DFT results

Task: estimate the DFT (PBEsol) result for the band of the Si-H stretch of SiH bonded to three Si (2 modes per cell) beside the reacting site before the step Ge2H6(g) → GeH3* + GeH3* (at two bonded surface atoms (bare Si and bare Ge)) on Si(110) with adsorbed H covering the rest of the surface (lateral cell size 1.3 nm²).
Answer: mean bond distance of the stretching bonds 1.509 Å

Task: estimate the DFT (PBEsol) result for the band of the symmetric Ru-Si stretch of Si bonded to three Ru (one mode per cell) at the reacting site after the step SiH2Cl* → SiH2* + Cl* (earlier: SiH2Cl2 dissociates at its bond to Cl) on clean Ru(0001) surface (lateral cell size 1.0 nm²) (remark: two H had left the Si atom beforehand, which the equation doesn't show; the product may have lower forms).
Answer: mean bond distance of the stretching bonds 2.348 Å

Task: estimate the r²SCAN+rVV10 result for the band of the O-H stretch of weakly hydrogen-bonded OH bonded to Si (the lower in wavenumber of 2 such; 2 modes per cell) at the reacting site before the step O-H* + SiMe3(OEt) → O-SiMe2(OEt)* + CH4 on alpha-cristobalite SiO₂ (101) surface carrying 4.9 × 10¹⁴ single silanols/cm² (lateral cell size 1.6 nm²).
Answer: mean bond distance of the stretching bonds 0.968 Å, bond-projected interatomic force constant in Cartesian coordinates 47.1 eV/Å² and hydrogen-bonding distance r(H···O) 2.30 Å

Q: What does rev-vdW-DF2 give for the band of the O-H stretch of hydrogen-bonded OH bonded to Si (the highest in wavenumber of 3 such; 3 modes per cell) at the reacting site after the step O-H* + HfCl4 → O-HfCl3* + HCl on 4H-SiC(0001):OH (1 OH per top Si) (lateral cell size 1.0 nm²) (remark: an idealized termination; the product may have lower forms)?
A: The mean bond distance of the stretching bonds is 0.982 Å.

Task: estimate the rev-vdW-DF2 result for the band of the N-H stretch of hydrogen-bonded NH bonded to two Si (one mode per cell) at the reacting site before the step N-H* + Hf(NMe2)4 → N-Hf(NMe2)3* + HNMe2 on amorphous Si₃N₄ surface terminated with 4.3 NH₂ and 4.3 NH groups per nm² (lateral cell size 1.2 nm²) (remark: one small patch, and a learned potential made the glass).
Answer: mean bond distance of the stretching bonds 1.027 Å

Q: What does rev-vdW-DF2 give for the band of the W-Cl stretch of Cl bonded to W (one mode per cell) at the reacting site after the step WCl5 → WCl4* + Cl* on clean Ir(111) surface (lateral cell size 1.0 nm²) (remark: the product may have lower forms)?
A: The mean bond distance of the stretching bonds is 2.296 Å.

Task: estimate the r²SCAN+rVV10 result for the band of the antisymmetric Hf-O stretch of O bonded to three Hf (mixed with the antisymmetric Hf-O stretch of O bonded to two Hf; skeletal bend at Hf bonded to seven O; one mode per cell) at the reacting site after the step O-H* + O-Hf(OH)3* → (O)2Hf(OH)2* + H2O (earlier: HfCl4 binds at O-H and loses Cl as HCl, then H2O replaces the grafted group's Cl with OH, releasing HCl (three times)) on hydroxylated monoclinic HfO2(-111), with 2.3 terminal OH and 2.3 bridging OH per nm² (1.3 nm² cell) (remark: the product may have lower forms).
Answer: mean bond distance of the stretching bonds 1.968 Å, bond-projected interatomic force constant in Cartesian coordinates 17.5 eV/Å² and participation of the named motion in the band 33 %

Q: What does rev-vdW-DF2 give for the band of the Ge-N stretch of N bonded to two C and Ge (the higher in wavenumber of 2 such; one mode per cell) at the reacting site after the step Hf(NEtMe)4 → Hf(NEtMe)3* + NEtMe* on bare Ge(100), with buckled dimers (p(2×2)) (1.3 nm² cell) (remark: the product may have lower forms)?
A: The mean bond distance of the stretching bonds is 1.889 Å.

Task: estimate the rev-vdW-DF2 result for the band of the Ga-O stretch of OH bonded to Ga and W (mixed with the antisymmetric W-F stretch of F bonded to W; Ga-F stretch of F bonded to Ga and W; one mode per cell) at the reacting site before the step O-WF5* + H2O → O-WF4(OH)* + HF (earlier: WF6 binds at O-H and loses F as HF) on a-InGaZnO₄ with 6.9 surface OH sites per nm² (lateral cell size 1.2 nm²) (remark: one small patch, and a learned potential made the glass).
Answer: mean bond distance of the stretching bonds 1.981 Å

Q: What does r²SCAN+rVV10 give for the band of the symmetric C-H stretch of CH3 bonded to C (2 modes per cell) at the reacting site after the step AlMe2(OiPr) → AlMe(OiPr)* + Me* on bare Mo(110) (1.1 nm² cell) (remark: the product may have lower forms)?
A: The mean bond distance of the stretching bonds is 1.094 Å and the bond-projected interatomic force constant in Cartesian coordinates is 29.4 eV/Å².

Task: estimate the rev-vdW-DF2 result for the band of the O-H stretch of hydrogen-bonded OH bonded to Ti (the lower in wavenumber of 2 such; 2 modes per cell) on hydroxylated anatase TiO₂(001), with 4.7 terminal OH per nm² (lateral cell size 1.3 nm²) (remark: the real surface's full reconstruction is left out).
Answer: mean bond distance of the stretching bonds 1.016 Å

Task: estimate the r²SCAN+rVV10 result for the band of the O-H stretch of OH bonded to Ga (the higher in wavenumber of 2 such; one mode per cell) at the reacting site after the step O-H* + SiMe3(NMe2) → O-SiMe3* + HNMe2 on (OH + H)/GaAs(110) at full coverage (one OH atop each surface Ga, one H atop each surface As) (lateral cell size 1.4 nm²) (remark: the product may have lower forms).
Answer: mean bond distance of the stretching bonds 0.963 Å and bond-projected interatomic force constant in Cartesian coordinates 49.5 eV/Å²

Q: What does rev-vdW-DF2 give for the band of the antisymmetric Mo-O stretch of O bonded to In and Mo (one mode per cell) at the reacting site after the step MoO2Cl2 → MoO2Cl* + Cl* on adsorbate-free InP(110) (lateral cell size 1.5 nm²) (remark: the product may have lower forms)?
A: The mean bond distance of the stretching bonds is 1.734 Å.

Task: estimate the DFT (PBEsol) result for the band of the antisymmetric Al-O stretch of O bonded to two Al and Hf (mixed with the skeletal bend at Al bonded to six O; antisymmetric Al-O stretch of OH bonded to two Al; one mode per cell) at the reacting site after the step O-H* + Hf(OMe)4 → O-Hf(OMe)3* + MeOH on hydroxylated alpha-Al₂O₃ (0001) carrying 15.3 × 10¹⁴ bridging OH/cm² (lateral cell size 1.4 nm²) (remark: the product may have lower forms).
Answer: mean bond distance of the stretching bonds 1.839 Å